compound; symmetry; case; theory; result
tetragonal Sr2NbTiO6; P4/mmm; -; PW91; density of states within about 0.2 eV of the Fermi energy 0.212 states/eV per atom
rhombohedral BiRuO3; R3c; biaxially strained by +1.5% in the (0001) plane; PBEsol; "density of states within about 0.2 eV of the Fermi energy 0.630 states/eV per atom; strain-induced change in total energy 5.965 meV/atom; average of the two in-plane principal stresses (tension taken as positive) 5.540 GPa"
SrZn2Ge2; I4/mmm; -2% uniaxial strain along [100]; PBE; density of states within about 0.2 eV of the Fermi energy 0.257 states/eV per atom
La2CoCuSb4; P-4m2; -0.75% biaxial strain in the (001) plane; PBEsol; "density of states within about 0.2 eV of the Fermi energy 0.702 states/eV per atom; degree of spin polarisation around EF -30.53 %; strain-induced change in total energy 1.031 meV/atom; average of the two in-plane principal stresses (tension taken as positive) -0.952 GPa"
MoRu; P-6m2; +0.8% biaxial strain in the (0001) plane; PBEsol; "density of states within about 0.2 eV of the Fermi energy 0.940 states/eV per atom; ⟨vF⟩ 4.881 10⁵ m/s; strain-induced change in total energy 3.530 meV/atom; average of the two in-plane principal stresses (tension taken as positive) 4.615 GPa"
TiNbMoN3; P3m1; -; LDA; density of states within about 0.2 eV of the Fermi energy 0.441 states/eV per atom
hexagonal Sc2Hf2Al3; P6/mmm; -; PBEsol; density of states within about 0.2 eV of the Fermi energy 0.831 states/eV per atom
SnSb; Fm-3m; on the lattice of SnAs; PBEsol; "density of states within about 0.2 eV of the Fermi energy 0.347 states/eV per atom; ⟨vF⟩ 15.48 10⁵ m/s"